{"compound": "an extra Au atom in amorphous InGaZnO4", "system": "charge +2, mean over cells' lowest sites", "method": "DFT (r2SCAN)", "remark": "a learned potential made the glass; charge or spin leaves the guest in some cells", "Bader charge of Au [e]": 0.90, "net spin moment [μB]": 1}
{"compound": "Au interstitial in a-Si3N4", "system": "charge +3, mean over cells' lowest sites", "method": "DFT (r2SCAN)", "remark": "a learned potential made the glass; charge or spin leaves the guest in some cells; the guest binds to a flaw of the glass in some cells", "Bader charge of Au [e]": 0.62, "net spin moment [μB]": 0.5}
{"compound": "Os", "space_group": "P63/mmc", "system": "Au migration by the vacancy mechanism, on Os's site, paired with a vacancy of Os", "method": "DFT (r2SCAN)", "Bader charge of Au (at the transition state) [e]": -0.39, "magnetic moment of Au (at the transition state) [μB]": 0, "relaxation volume (at the transition state) [Å³]": 1.9, "shortest Au-Os distance (at the transition state) [Å]": 2.69}
{"compound": "hexagonal TaN", "space_group": "P-62m", "system": "nitrogen-site gold", "method": "DFT (r2SCAN)", "Bader charge of Au [e]": -1.38, "magnetic moment of Au [μB]": 0, "relaxation volume [Å³]": 17.8, "shortest Au-Ta distance [Å]": 2.31, "shortest Au-N distance [Å]": 2.82}